According to HISS, the Li–N complex (Li_Zn–N_O) in ZnGaInO4 [P2/m, monoclinic] (cation-ordered structure, O site coordinated by 2 Ga + 2 Zn, average distance 2.03 Å, total magnetic moment 0 μB for q = 0 and 1 μB for q = -1, metastable configuration for q = 0) (remark: one charge is never the lowest (negative U); a lower electronic state was found; this method missed its lab check) has a trap level Et − Ev (0/−1) of 0.51 eV and a trap depth Ec − Et (0/−1) of 3.53 eV.
At the r2SCAN level, the Si–Sn complex (Si_Hf–Sn_Hf) in monoclinic HfO2 [P21/c, monoclinic] (minimum-energy configuration at every charge state) (remark: its two charges lie on unlike sites or axes; not checked against measurements) shows a trap level Et − Ev (0/−2) of 3.50 eV, a d(ET − EV)/dp, 0/-2 level of 39 meV/GPa and a pressure coefficient of EC − ε(0/-2) of -34 meV/GPa.
At the r2SCAN+rVV10 with HSE06 band edges level, Mn on Ga's site in GaAlSb2 [P-4m2] (an ordered alloy) (remark: spin-orbit coupling matters here, and is left out; less sure for a partly filled d or f shell; this method missed its lab check) shows a trap level Et − Ev (0/−1) of 0.10 eV and a trap depth Ec − Et (0/−1) of 1.00 eV.
At the r2SCAN with HSE06 band edges level, interstitial Mo in ScAl7N8 [Cm] (an ordered alloy) (remark: a lower state may be missing; less sure for a partly filled d or f shell; the host's gap may be too narrow) shows a trap level Et − Ev (0/−1) of 5.21 eV and a trap depth Ec − Et (0/−1) of 0.14 eV.
At the DD-PBE0 on r2SCAN geometries level, a single Mg impurity atom in a borosilicate glass of composition four B to 15 Si (ground-state site in each structural model, averaged over models) (remark: not checked against measurements; the glass is a bond-switching model) shows a trap level Et − Ev (+2/0) of 6.43 eV.
At the HSE06 level, the Ta–O complex (Ta_Hf–O_i) in ZrHfO4 [Pc, monoclinic] (atomically ordered alloy, global-minimum geometry for each charge state q) (remark: not checked against measurements) shows a trap level Et − Ev (+1/−1) of 2.14 eV, a d(ET − EV)/dp, +1/-1 level of -3 meV/GPa and a pressure coefficient of EC − ε(+1/-1) of 14 meV/GPa.
At the rev-vdW-DF2 level, C on S's site beside C on S's site across the layer in free-standing monolayer 2H-MoS2 (remark: such values missed their lab check) shows a trap level Et − Ev (−1/−2) of 1.94 eV, a trap depth Ec − Et (−1/−2) of -0.21 eV and an ε(-1/-2) vs. vacuum of -4.22 eV.
At the DD-r2SCAN level, a substitutional Zr atom (Zr_C) in C [Fd-3m, cubic] (overall spin moment 0 μB when the defect charge is 0, 1 μB when it is -1) shows a trap level Et − Ev (0/−1) of 4.97 eV and a trap depth Ec − Et (0/−1) of 0.61 eV.
According to dielectric-dependent range-separated hybrid r2SCAN, S adatom on freestanding monolayer 1T-HfS2 (remark: one charge is never the lowest in HSE06 (negative U); such values missed their lab check) has a trap level Et − Ev (0/−1) of 2.74 eV, a trap depth Ec − Et (0/−1) of 0.32 eV, a trap level Et − Ev (−1/−2) of 2.31 eV and a trap depth Ec − Et (−1/−2) of 0.75 eV.
At the r2SCAN level, the P–vacancy complex (P_Si–Vac_Si) in 4H-SiC [P63mc, hexagonal] (minimum-energy configuration at every charge state) (remark: the spin is unsure; its two charges lie on unlike sites or axes; not checked against measurements) shows a trap level Et − Ev (0/−1) of 1.42 eV, a d(ET − EV)/dp, 0/-1 level of 4 meV/GPa and a pressure coefficient of EC − ε(0/-1) of -2 meV/GPa.
At the r2SCAN level, the N–O complex (N_i–O_i) in diamond cubic Si [Fd-3m, cubic] (overall spin moment 0 μB when the defect charge is +1, 1 μB when it is 0) (remark: one charge is never the lowest (negative U); this method missed its lab check) shows a trap level Et − Ev (+1/0) of 0.76 eV and a trap depth Ec − Et (+1/0) of 0.01 eV.
At the r2SCAN+rVV10 with HSE06 band edges level, interstitial Al (Al_i) in rhombohedral GeTe (remark: a lower state may be missing; the guest may have taken a host atom's site; spin-orbit coupling matters here, and is left out; this method missed its lab check) shows a trap level Et − Ev (+1/−1) of 0.21 eV and a trap depth Ec − Et (+1/−1) of 0.51 eV.
At the DD-RSH-CAM level, interstitial Pt (Pt_i) in wurtzite InN [P63mc, hexagonal] (remark: an unsure finite-size correction; a lower state may be missing; spin-orbit coupling matters here, and is left out; less sure for a partly filled d or f shell; this method missed its lab check) shows a trap level Et − Ev (+2/+1) of 0.34 eV and a trap depth Ec − Et (+2/+1) of 0.34 eV.
At the r2SCAN with HSE06 band edges level, Rh on Ta's site in Ta3N5 [Cmcm] (on the 8f site with 6 N neighbours at a mean 2.09 Å) (remark: less sure for a partly filled d or f shell; a charge may not be stable; an unsure finite-size correction) shows a trap level Et − Ev (+6/+5) of 0.03 eV and a trap depth Ec − Et (+6/+5) of 2.25 eV.
According to r2SCAN+rVV10 + spin-orbit coupling, (CH)_Se defect in isolated 1L 1T-ZrSe2 (remark: a shallow level, mostly set by the cell's size; depends on the cell's size; one charge is never the lowest in HSE06 (negative U); such values missed their lab check) has a trap level Et − Ev (0/−1) of 0.14 eV, a trap depth Ec − Et (0/−1) of 0.54 eV and an ε(0/-1) vs. vacuum of -5.69 eV.
According to HSE06, interstitial F (F_i) in trigonal NbLiO3 (remark: a lower state may be missing; the guest may have taken a host atom's site; the host's gap is unsure; this method missed its lab check) has a trap level Et − Ev (+1/−1) of 2.62 eV and a trap depth Ec − Et (+1/−1) of 2.51 eV.
According to DD-r2SCAN, a substitutional Cl impurity at the O site (Cl_O) in monoclinic ZrO2 (on O bonded to 3 Zr at 2.09 Å on average, magnetization 0 μB per cell at charge +3 and 1 μB per cell at charge +2, not the lowest-energy form at charge +2) (remark: it has rearranged away from the named sites; the same atoms are lower as another defect; one charge is never the lowest (negative U)) has a trap level Et − Ev (+3/+2) of 0.88 eV and a trap depth Ec − Et (+3/+2) of 5.13 eV.
According to HSE06, Au on Ga's site in luzonite Ga3AlAs4 [P-43m] (an ordered alloy) (remark: not converged with the cell's size; spin-orbit coupling matters here, and is left out; less sure for a partly filled d or f shell; a lower state may be missing) has a trap level Et − Ev (0/−1) of 0.40 eV and a trap depth Ec − Et (0/−1) of 1.27 eV.
At the G0W0@r2SCAN + r2SCAN relaxation energies level, a substitutional Ge impurity at the Zn site (Ge_Zn) in Zn4SeS3 [P-43m, cubic] (ordered alloy) (remark: a charge may not be stable; the host's gap may be too narrow; not converged with the cell's size; not checked against measurements) shows a trap level Et − Ev (+2/+1) of 1.65 eV and a trap level Et − Ev (+1/0) of 1.62 eV.
At the G0W0@r2SCAN + r2SCAN relaxation energies level, a substitutional Pt impurity at the Ga site (Pt_Ga) in Al7GaN8 [Cm, monoclinic] (ordered alloy) (remark: spin-orbit coupling matters here, and is left out; less sure for a partly filled d or f shell; a charge may not be stable; an unsure finite-size correction; the host's gap may be too narrow; not converged with the cell's size; not checked against measurements) shows a trap level Et − Ev (+3/+2) of 0.07 eV.
According to G0W0@r2SCAN + r2SCAN relaxation energies, a substitutional Ni impurity at the Ta site (Ni_Ta) in LiNbO3-type TaLiO3 (remark: less sure for a partly filled d or f shell; the carriers may be the host's own; a charge may not be stable; the host's gap is unsure; not converged with the cell's size; not checked against measurements) has a trap level Et − Ev (+3/+2) of 0.88 eV.
According to r2SCAN with HSE06 band edges, a substitutional Mn impurity at the Ge site (Mn_Ge) in α-quartz GeO2 [P3121, trigonal] (remark: less sure for a partly filled d or f shell; the carriers may be the host's own; a charge may not be stable; the host's gap may be too narrow; this method missed its lab check) has a trap level Et − Ev (+2/+1) of 0.45 eV and a trap depth Ec − Et (+2/+1) of 5.04 eV.
At the HISS level, the Ga–H complex (Ga_Al–H_i) in alpha-Al2O3 (overall spin moment 1 μB when the defect charge is 0, 0 μB when it is -1) (remark: one charge is never the lowest (negative U); this method missed its lab check) shows a trap level Et − Ev (0/−1) of 5.20 eV and a trap depth Ec − Et (0/−1) of 4.24 eV.
According to HSE06, the Ge–vacancy complex (Ge_Al–Vac_N) in wurtzite AlN [P63mc, hexagonal] (net spin moment: 1 μB for charge -1, 0 μB for charge -2, metastable defect configuration for charge -1) (remark: one charge is never the lowest (negative U)) has a trap level Et − Ev (−1/−2) of 4.18 eV and a trap depth Ec − Et (−1/−2) of 1.41 eV.
According to r2SCAN, a single interstitial Sr atom in a-SiBCN:H with 8% H (ground-state site in each structural model, averaged over models) (remark: not checked against measurements; the glass is a bond-switching model; the guest binds to a flaw of the glass in some cells; a charge between them is left out, as it didn't stay on the guest) has a trap level Et − Ev (+2/0) of 0.64 eV.
At the DD-RSH-CAM level, a substitutional Pd impurity at the As site (Pd_As) in alpha-As2Se3 (Wyckoff position 4e, coordinated by 3 Se at 2.42 Å on average) (remark: less sure for a partly filled d or f shell; a charge may not be stable) shows a trap level Et − Ev (−1/−2) of 1.80 eV, a trap depth Ec − Et (−1/−2) of 0.36 eV, a trap level Et − Ev (−2/−3) of 1.96 eV and a trap depth Ec − Et (−2/−3) of 0.19 eV.
At the r2SCAN level, S on the Zn site (S_Zn) in zinc-blende ZnS [F-43m, cubic] (minimum-energy configuration at every charge state) (remark: not checked against measurements) shows a trap level Et − Ev (+1/0) of 0.28 eV, a d(ET − EV)/dp, +1/0 level of -37 meV/GPa and a pressure coefficient of EC − ε(+1/0) of 96 meV/GPa.
According to r2SCAN with HSE06 band edges, a substitutional Gd impurity at the C site (Gd_C) in Si2CN4 [Aea2, orthorhombic] (remark: a charge may not be stable; the host's gap may be too narrow; this method missed its lab check; 4f levels left out) has a trap level Et − Ev (+2/+1) of 1.66 eV, a trap depth Ec − Et (+2/+1) of 4.11 eV, a trap level Et − Ev (+1/0) of 1.78 eV and a trap depth Ec − Et (+1/0) of 3.99 eV.
At the DD-r2SCAN level, a substitutional Ge impurity at the Cd site (Ge_Cd) in sphalerite-type CdTe (minimum-energy configuration at every charge state) (remark: not checked against measurements) shows a trap level Et − Ev (+2/+1) of 0.59 eV, a d(ET − EV)/dp, +2/+1 level of -9 meV/GPa and a pressure coefficient of EC − ε(+2/+1) of 93 meV/GPa.
At the r2SCAN level, a substitutional Ti impurity at the Al site (Ti_Al) in zinc-blende AlAs (minimum-energy configuration at every charge state) (remark: not checked against measurements) shows a trap level Et − Ev (+1/0) of 0.75 eV, a d(ET − EV)/dp, +1/0 level of 12 meV/GPa and a pressure coefficient of EC − ε(+1/0) of -31 meV/GPa.
At the HISS level, a substitutional C impurity at the O site (C_O) in rock-salt MgO (net spin moment: 1 μB for charge +3, 2 μB for charge +2, metastable defect configuration for charge +2) (remark: it has rearranged away from the named sites; one charge is never the lowest (negative U); this method missed its lab check) shows a trap level Et − Ev (+3/+2) of 4.73 eV and a trap depth Ec − Et (+3/+2) of 3.09 eV.
At the r2SCAN with HSE06 band edges level, C on O's site in MgZnO2 [Pmc21] (an ordered alloy, on the 2a site with 2 Mg + 2 Zn neighbours at a mean 1.98 Å) (remark: the host's gap may be too narrow) shows a trap level Et − Ev (+2/0) of 1.92 eV, a trap depth Ec − Et (+2/0) of 1.95 eV, a trap level Et − Ev (0/−1) of 3.22 eV and a trap depth Ec − Et (0/−1) of 0.64 eV.